crystal  symmetry  system  functional  remark  result
wurtzite AlN  P63mc  Ge on Al's site next to Y on Al's site, charge 0, spin 1/2, about C1 symmetry, nucleus: Ge with 4 N at 1.91 to 1.96 Å, part of the defect and with the most spin  HSE06  this charge is never the stable one; the isotropic part lacks core polarization  isotropic ⁷³Ge hyperfine constant -261 MHz; ⁷³Ge anisotropic hf coupling A_aniso (A∥ = A_iso + 2A_aniso) -10.7 MHz
step NH3* + O* → NH2* + OH* on the η2-CuAl(001) surface terminated by Al/Cu (setting b < c < a)  -  -  optB88-vdW//rev-vdW-DF2  the same calculation in rev-vdW-DF2 missed its lab check; a lower minimum lies just before the saddle; the top lies below the separated reactants or products  E_TS − E_IS, with the reactants adsorbed separately as the initial state -0.04 eV
TaN/o-Hf0.5Zr0.5O2/TaN stack in short circuit ((001)-oriented Pca2_1 film, Ta-terminated (111) electrodes)  -  8 cation planes thick, ordered alloy, rock-salt TaN strained to fit the film, abrupt single-domain model, polarization counted from cubic fluorite, with 1/2 O removed for each outermost cation at its top interface, polarized toward the top interface  LDA on r2SCAN+rVV10 geometries  not checked against measurements; an electrode reconstructed; an electrode reconstructed in the reference capacitor; includes any change in the interface's reconstruction  uncorrected oxygen removal energy at the stoichiometric interface with respect to O2 at 0 K 5.45 eV per O removed
TiN  Fm-3m  La on Ti's site  r²SCAN  -  La Bader charge 1.51 e; local magnetic moment on La 0 μ_B; trace of the relaxation volume tensor 16.8 Å3; minimum La-N distance 2.33 angstrom
elementary step SiHCl3* → SiCl3* + H* on the Si termination of tetragonal WSi2(112) at 14.5 nm⁻² F precoverage  -  1.24 nm² cell  optB88-vdW//rev-vdW-DF2  the same calculation in rev-vdW-DF2 missed its lab check on clean surfaces' barriers; the surface itself rearranges; the layer rearranges into a lower form than its reference; the layer has a lower arrangement that the search missed; counts from the reactant's rearranged layer; may include a further rebuilding of the surface; the barrier may be too low, as DFT didn't follow the whole path  forward activation barrier from the adsorbed reactant 1.79 eV
rutile germanium dioxide  -  N atom occupying an O lattice site, net spin 1 μB at charge +4 and 0 μB at charge +3, in a metastable form at charge +3  r2SCAN + one-dimensional multiphonon theory with HSE06 coupling  it has rearranged away from the named sites; the same atoms are lower as another defect; one charge is never the lowest (negative U); one charge would lose its carrier to a band; from an extrapolated curve; other routes probably dominate; depends on where the coupling is taken; such values missed their lab check badly, and real capture can be far faster  electron capture cross section by direct multiphonon emission at 300 K for the defect in charge state +4 2.1e-16 cm²
gaseous BBr3(SMe2)  -  name: tribromo(dimethyl sulfide)boron  binary-encounter-Bethe (BEB) theory on G0W0 levels//ωB97X-D3(BJ)  this method missed its lab check  maximum total electron ionization cross section σ_max 25.3 Å²
the gas-phase ligand exchange IrCl3 + SiH3N(CH3)2 → Ir(N(CH3)2)Cl2 + SiH3Cl  -  -  transition-state theory with Eckart tunneling on r2SCAN-D4//ωB97X-D3(BJ)  not checked against measurements; needs a change of spin, so may be far slower; overstated, as the saddle lies below the reactants; strong spin-orbit coupling is left out  decadic logarithm of the infinite-pressure rate coefficient in cm³ s⁻¹ molecule⁻¹ for the triplet route at 100 °C -9.5; decadic logarithm of the infinite-pressure rate coefficient in cm³ s⁻¹ molecule⁻¹ for the triplet route at 200 °C -9.5; decadic logarithm of the infinite-pressure rate coefficient in cm³ s⁻¹ molecule⁻¹ for the triplet route at 300 °C -9.8; decadic logarithm of the infinite-pressure rate coefficient in cm³ s⁻¹ molecule⁻¹ for the triplet route at 400 °C -10.6
pristine NiSi(010) in the Pnma setting with b as the smallest lattice parameter  -  surface Ni atom (bonded to 4 Si, and to Br and Ti of the adsorbate; 0.3 Å above the adsorbate-free surface's top heavy atom; one of 2 alike) beside reacted TiBr4 (split into Br3Ti (on Ni and Si) and Br (on Si)), coverage 0.89 per nm²  RPBE ΔSCF on r2SCAN+rVV10 geometries  its lab check passed, but had no case like this; the thin slab distorts; the surface is metastable, as it has a lower form; other products may be lower  XPS chemical shift of Ni 2p3/2 from the substrate component -0.93 eV
amorphous In-Ga-Zn-O (In:Ga:Zn = 2:1:2)  -  In atom (bonded to 5 O; 3.91 Å from the defect) at an O vacancy holding one H (charge -1; as H on metal; the missing O was bonded to 3 In and 1 Ga; nearest metals Ga at 1.8 Å, In at 2.2 Å, In at 2.4 Å, In at 2.5 Å and Ga at 3.4 Å)  LAK on r2SCAN geometries  such values missed their lab check, which had only other elements; a learned potential made the glass; it may ionize in a larger cell; metals trap two of the electrons, and in HSE06 such forms are almost never as stable as charge +1; the sign means little, as η is near 1  ¹¹⁵In quadrupolar coupling constant C_Q -166 MHz
the reaction CoCp(CO)2* → Co(CO)2* + (Cp)* on Si-terminated CoSi2(111) precovered with 6.1 Co per nm²  -  1.49 nm² cell  r2SCAN+rVV10//rev-vdW-DF2  the same calculation in rev-vdW-DF2 missed its lab check on clean surfaces' barriers; may include the slab's own magnetism; an adsorbed state may be short-lived; it may split as it lands; DFT didn't follow the whole path  forward activation barrier from the adsorbed reactant 0.34 eV
Mg_Ni in a-Ni60Nb40  -  mean over sites  r²SCAN  a learned potential made the glass  net Bader charge of Mg 1.52 e; Bader volume of Mg 5.2 Å3; Mg magnetic moment 0 μ_B; d_NN of Mg 2.44 angstrom
plasma-free ALD of Mo metal on Mo(110) with Mo(CH2CHCHCH2)3 and cyclohexa-1,3-diene  -  doses: 10 Pa for 2 s then 100 Pa for 10 s, with 5 s purges, chd: 1,3-cyclohexadiene  a mean-field microkinetic model on rev-vdW-DF2 (worse than guessing on published processes)  this model missed its lab check; the precursor already loosens a ligand as it lands; the model has no sink for the precursor's carbon, so any that stays limits growth; no growth of Mo, with solid MoC favoured; that may be false, as this functional puts deposition too far uphill  net number of Mo atoms deposited per unit area per cycle at 100 °C 0.00 atoms/nm²
reaction SiH3Cl* → SiH2Cl* + H* on Si-terminated PtSi(011) (axes b < a < c) precovered with 4.4 PF3 per nm²  -  1.58 nm² cell  r2SCAN+rVV10//rev-vdW-DF2  the same calculation in rev-vdW-DF2 missed its lab check on clean surfaces' barriers; the layer has a lower arrangement that the search missed; counts from the reactant's rearranged layer; the search may have missed a lower arrangement of the layer; the clean surface was searched harder than the layer; the top lies below the separated reactants or products  difference in gas-referenced transition-state energy between the covered and clean surfaces (covered − clean) -0.26 eV
gas-phase dissociative electron attachment e⁻ + RhCp(CO)(NCMe) → RhCp(NCMe)⁻ + CO  -  NCMe: acetonitrile  r2SCAN-D4//ωB97X-D3(BJ)  not checked against measurements  thermochemical reaction threshold ΔE(0 K) 0.81 eV
amorphous La2O3  -  reaction La-O + H2 → La-H + H-O of one molecule with one La-O bond, at one 2.31 Å bond picked as typical, with the attacked La bonded to 5 O, and the leaving O to 4 La at angles of 98°, 103° and 124° to the bond, before the molecule comes  r2SCAN+rVV10  a learned potential made the glass  net atomic charge on the attacked La (Bader) 2.01 e; net atomic charge of the leaving O from Bader analysis -1.38 e
titanium carbide  Fm-3m, cubic  iodine trapped by the titanium vacancy, I next to 6 C  PBEsol on rescaled r2SCAN geometries  not checked against measurements; the small cell strains the interstitial, raising its energy; the lone vacancy reconstructs, with host C displaced off the lattice sites  binding energy E_b between the vacancy and the I interstitial (zero-point vibrations omitted, positive if binding is favourable) 5.39 eV; I–vacancy binding energy (relative to interstitial I, positive for attraction, with r2SCAN ZPE correction) 5.40 eV
L12 Al3Sc Σ5 (310)[001] symmetric tilt boundary with Ta replacing Sc  -  0.95 solute atoms per nm²  RPBE  not checked against measurements  minimum E_seg with respect to an equivalent bulk Al3Sc site (negative if bound) -0.44 eV
a-InGaO (In:Ga = 1:5)  -  O atom (neighbours Ga at 1.78 Å (which has 4 O), Ga at 1.86 Å (5 O); 2.41 Å from the defect) at an O vacancy (charge +2; the missing O was bonded to 3 Ga; nearest metals Ga at 1.9 Å, Ga at 2.2 Å, Ga at 2.8 Å, Ga at 3.0 Å and Ga at 3.3 Å), 1 eV broadening, energy scale calibrated to ZnO's measured peak  r2SCAN with half a core hole  not checked against measurements; a learned potential made the glass; includes a lasting rearrangement of the glass  O K-edge σ_abs at peak 1 of 3 1.07 Mb; cross section at the 2nd of 3 maxima in the O K-edge NEXAFS 1.17 Mb; maximum cross-section of the 3rd of 3 peaks in the O K-edge absorption spectrum 0.46 Mb
amorphous In-Ga-Zn-O (In:Ga:Zn = 3:1:1)  -  In atom (bonded to 6 O; 3.45 Å from the defect) at an O vacancy (charge +2; the missing O was bonded to 3 In and 1 Zn; nearest metals In at 2.2 Å, In at 2.4 Å, Zn at 2.7 Å, In at 2.7 Å and Zn at 2.9 Å)  r²SCAN  such values missed their lab check, which had only other elements; a learned potential made the glass  ¹¹⁵In quadrupolar coupling constant C_Q -121 MHz; asymmetry parameter of the nuclear quadrupole interaction 0.45
reaction Zr(N(CH3)2)3Cp(g) + 2 SiH3N(CH3)2(g) → ZrSi2(s) + 5 CH3NCH2(g) + 5/2 C2H4(g) + 3 H2(g)  -  -  RPBE//rev-vdW-DF2  this method missed its lab check, putting depositions too far uphill  ΔE_elec of reaction 5.09 eV; Gibbs free energy of reaction at 200 °C and 1 bar partial pressure of each gas -0.64 eV; Gibbs free energy of reaction at 300 °C and 1 bar partial pressure of each gas -1.70 eV; Gibbs free energy of reaction at 400 °C and 1 bar partial pressure of each gas -2.76 eV
thermal atomic layer deposition of Pt on Pt(111) using Pt(CH3)2(cod) followed by O2 and then CH3OH  -  doses: 10 Pa for 2 s then 100 Pa for 10 s then 100 Pa for 10 s, with 5 s purges, cod: 1,5-cyclooctadiene  a mean-field microkinetic model on optB88-vdW//rev-vdW-DF2 (worse than guessing on published processes)  this model missed its lab check; depends on steps whose barriers are unknown; the precursor already loosens a ligand as it lands; the model has no sink for the precursor's carbon, so any that stays limits growth; no growth of Pt, with solid C favoured; that may be false, as this functional puts deposition too far uphill  net number of Pt atoms deposited per unit area per cycle at 100 °C 0.00 atoms/nm²
a single O adatom on Nb(110)  -  -  r2SCAN+rVV10  -  d(ad–Nb), shortest, most stable site 2.02 angstrom; height above the topmost atom of the clean surface at the most stable adsorption site 1.14 angstrom; Bader charge in the most favourable adsorption site -1.24 e; magnitude of the adatom's Hirshfeld magnetic moment (spin only) at the lowest-energy site 0.00 μ_B
cubic Y2O3  Ia-3  Si on Y's site, charge +2, spin 1/2, on the Y site with 6 O at a mean 2.28 Å, about C1 symmetry  DD-PBE0 on HSE06 geometries  -  sum of O atomic spin populations 1.03 electrons; sum of Si atomic spin populations 0.00 electrons; sum of Y atomic spin populations -0.03 electrons